Simulation summary

a-InGaZnO4 at a low density of 5.53 g/cm³, Ga atom (bonded to 4 O; 3.95 Å from the defect) at interstitial H (charge -1; as a hydroxyl; nearest metals Ga at 2.4 Å, In at 2.6 Å, In at 2.7 Å, Ga at 2.7 Å and Ga at 2.9 Å) by HSE06 on r2SCAN geometries (remark: such values missed their lab check; a learned potential made the glass; metals trap two of the electrons, and in HSE06 such forms are almost never as stable as charge +1) → ⁷¹Ga quadrupole coupling C_Q (eQV_zz/h) -20.4 MHz